Calculated properties

With r²SCAN+U, we obtain for francium molybdenum oxide (FrMo₃O₈) in P-3m1 a net spin moment of 0.00 Bohr magnetons per atom.